Computed values

formula, method, E_final − E_initial for the jump [eV]
"Si hopping along O-Si⁴⁺-O at a Si(110)/SiO2 interface, model B (around 22: Si-O-Si 138° and 142°)", "r2SCAN (VASP, on a learned potential's structure, mesh: 2)", 0.600
"phosphorus diffusing along the Si²⁺–O–Si⁴⁺ bridge (across site 29, ∠Si–O–Si = 160°) in Si(001)/SiO2 interface model B with net charge +1", "r2SCAN (VASP, relaxed, arrangements: 3)", 0.190